Simulation summary

Formula	Symmetry	System	Theory	Remark	Result
CrPd6Zn	P4/mmm	spins up-up-down	r2SCAN	doubtful	magnetic energy difference ΔE vs. the FM-start calculation -49.20 meV per Cr atom
Be₄CdSnS₆	P2/m	-	PBEsol	-	bulk modulus K 89 GPa
Al₇P₄Sb₃	R3m	-	rev-vdW-DF2	-	electron effective mass 0.36 m_0
TaW₄MoN₆	P6̄m2	(112̄0) in-plane biaxial strain of +3%	r2SCAN	-	lattice strain perpendicular to the (112̄0) planes -1.802 %
C2As2F12N2Te4	P21/c	at 2 GPa	LDA	doubtful	hole effective mass (harmonic mean over directions) 2.604 m_0
MnZn₂Al₆	P6̄2c	-	SevenNet-l3i5 (machine-learned potential)	-	Voigt–Reuss–Hill shear modulus 26.03 GPa; VRH Young's modulus 71.50 GPa; second-order elastic constant C11 130.3 GPa; second-order elastic constant C12 78.24 GPa; second-order elastic constant C13 76.78 GPa; second-order elastic constant C33 122.1 GPa
Fr₂KI₃	P3̄m1	ordered, space group P3m1, 17% unlike pairs	PBEsol	-	volume 53 A^3/atom
TaMoSi₂	R3̄m	-	r2SCAN	-	volume 16 A^3/atom
Ga2AlPSe3	Cm	-	LAK	doubtful: it includes the strain energy of another functional's geometry	formation enthalpy -0.7 eV per atom
Pb₅Se₄Te	I4/mmm	-	PET-OMat-S (machine-learned potential)	without LO-TO splitting	highest phonon wavenumber at q = 0 (without LO–TO splitting) 133 1/cm
HgGa₄P₄Te	R3m	-	MACE-MPA-0 (machine-learned potential)	-	minimum optical phonon frequency ω_min at the Γ point (imaginary modes negative) 25.50 1/cm
Pb₅GeO₈	P1̄	(001) in-plane biaxial strain of -1%	vdW-DF-cx	doubtful	hole effective mass (harmonic mean over directions) 1.374 m_0